DFT results

Compound  Case  Method  Remark  Result
reduced-density amorphous InGaZnO4 (ρ = 5.24 g cm⁻³)  O atom (bonded to 3 In; 2.96 Å from the defect) at an O vacancy holding one H (charge -1; as H on metal; the missing O was bonded to 1 In and 2 Zn; nearest metals In at 1.7 Å, Zn at 1.8 Å, Zn at 1.9 Å, Zn at 2.5 Å and Zn at 3.2 Å)  DFT (r2SCAN)  such values missed their lab check; a learned potential made the glass; metals trap two of the electrons, and in HSE06 such forms are almost never as stable as charge +1  quadrupole coupling C_Q of ¹⁷O 4.97 MHz; field-gradient asymmetry η 0.80
amorphous In-Zn mixed oxide with a molar In-to-Zn ratio of 1:1  O atom (bonded to 4 In and 1 Zn; to 3 In and 1 Zn without the defect; 1.66 Å from the defect) at an O vacancy (charge +2; the missing O was bonded to 2 In and 1 Zn; nearest metals In at 2.1 Å, Zn at 2.2 Å, In at 2.3 Å, Zn at 2.9 Å and In at 2.9 Å)  LAK on r2SCAN geometries  such values missed their lab check; a learned potential made the glass  quadrupole coupling C_Q of ¹⁷O -1.66 MHz
amorphous oxide with a metal composition of In:Ga:Zn = 3:1:2  O atom (bonded to 2 In, 1 Ga and 1 Zn at 1.88 to 2.25 Å), pristine structure from quench run 7  r2SCAN with semicore states  such values missed their lab check; a learned potential made the glass  quadrupole coupling C_Q of ¹⁷O 1.54 MHz
amorphous oxide with a metal composition of In:Ga:Zn = 1:1:2  O atom (bonded to 1 Ga and 3 Zn; 2.84 Å from the defect) at an O vacancy holding one H (charge -1; as H on metal; the missing O was bonded to 1 In and 2 Zn; nearest metals Zn at 1.6 Å, Zn at 1.9 Å, In at 2.0 Å, Zn at 3.0 Å and Zn at 3.1 Å)  HSE06 on r2SCAN geometries  such values missed their lab check; a learned potential made the glass; it may ionize in a larger cell; metals trap two of the electrons, and in HSE06 such forms are almost never as stable as charge +1; the sign means little, as η is near 1  quadrupole coupling C_Q of ¹⁷O 2.10 MHz
amorphous In-Ga-Zn oxide (In:Ga:Zn = 4:1:1)  O atom (bonded to 2 In and 2 Zn; 2.77 Å from the defect) at interstitial H (charge -1; as H on metal; nearest metals In at 1.9 Å, In at 2.2 Å, In at 2.5 Å, In at 2.6 Å and Zn at 3.2 Å)  HSE06 on r2SCAN geometries  such values missed their lab check; a learned potential made the glass; usually not the lowest form at this charge; includes a lasting rearrangement of the glass; the sign means little, as η is near 1  quadrupole coupling C_Q of ¹⁷O 2.45 MHz
amorphous Ga-Zn mixed oxide with a molar Ga-to-Zn ratio of 1:5  O atom (bonded to 4 Zn; 3.30 Å from the defect) at an O vacancy (charge 0; the missing O was bonded to 4 Zn; nearest metals Zn at 1.5 Å, Zn at 1.6 Å, Zn at 2.3 Å, Zn at 2.4 Å and Zn at 3.6 Å)  DFT (r2SCAN)  such values missed their lab check; a learned potential made the glass  quadrupole coupling C_Q of ¹⁷O -2.40 MHz; field-gradient asymmetry η 0.28
amorphous In-Ga mixed oxide with a molar In-to-Ga ratio of 1:1  O atom (bonded to 3 In and 1 Ga; to 2 In and 1 Ga without the defect; 2.95 Å from the defect) at interstitial H (charge -1; as a hydroxyl; nearest metals Ga at 2.5 Å, Ga at 2.5 Å, Ga at 2.5 Å, In at 2.5 Å and Ga at 3.1 Å)  HSE06 on r2SCAN geometries  such values missed their lab check; a learned potential made the glass; metals trap two of the electrons, and in HSE06 such forms are almost never as stable as charge +1; includes a lasting rearrangement of the glass  quadrupole coupling C_Q of ¹⁷O 3.84 MHz